First-principles data

Formula & Case & Functional & Remark & Result \\
\hline
SiO2(101) (α-cristobalite, 4.9 single silanols/nm²) & band of the O-H stretch of weakly hydrogen-bonded OH bonded to Si (the higher in wavenumber of 2 such; one mode per cell) at the reacting site after the step Hf-O-H* + ZrCl4 → Hf-O-ZrCl3* + HCl (earlier: HfCl4 binds at O-H and loses Cl as HCl, then H2O replaces the grafted group's Cl with OH, releasing HCl (three times)), 1.6 nm² per periodic cell & PBEsol & the product may have lower forms & mean length of the stretching bonds 0.981 Å \\
otherwise H-covered Si(001)-2×1 & band of the Ge-H stretch of GeH2 bonded to two Si (the higher in wavenumber of 2 such; one mode per cell) at the reacting site before the step Cl* + H* → HCl(g) (with one atom from each of two neighbouring top atoms that aren't dimerised (GeH-Cl and GeH-H); each site atom also has an outer H), 2.4 nm² cell & r²SCAN+rVV10 & - & mean length of the stretching bonds 1.526 Å; Cartesian force constant between the bond's two atoms (along the bond) 15.9 eV/Å² \\